Calculated properties

Task: estimate the r²SCAN+rVV10 result for the reaction RuCpEt(CO)2 → Ru(C5H5)Et(CO)* + CO* (RuCpEt(CO)2 = dicarbonyl(cyclopentadienyl)(ethyl)ruthenium) at a full inhibitor layer of bis(dimethylamino)dimethylsilane (bound by SiMe2(NMe2)2 → SiC4H12N* + C2H6N*; 1.1 per nm²) on TiN (100), bare (1.78 nm² supercell) (remark: not checked against measurements; its electronic state is in doubt).
Answer: reaction energy (from the separated reactants to the adsorbed products) 0.21 eV

Q: What does transition-state theory on optB88-vdW//r²SCAN+rVV10 give for the reaction N-H* + Hf(NMe2)4 → N-Hf(NMe2)3* + HNMe2 (Hf(NMe2)4 = tetrakis(dimethylamido)hafnium) on amino-functionalized HfO2(001) (monoclinic phase, μ-NH2 coverage 3.8/nm², μ-OH coverage 3.8/nm²) (A = 1.06 nm², P = 10 Pa) (remark: r2SCAN+rVV10 missed its lab check on sticking probabilities; crowded by its periodic images; the slab has a lower form; with estimated vibrations)?
A: The log10 of the rate constant of the reaction from the adsorbed state in s⁻¹ (250 °C) is 8.7.